Benchmark for Cd(CN)2 (P-43m)

Density. Experiment gives 2.23 g/cm³ (cubic). Calculations give 2.07 g/cm³ with r²SCAN.